## Au2SeSO8 in P-4
DFT-PBEsol results
energy of mixing from AuSO4 and AuSeO4 in the I-4 structure: 4.539 meV/atom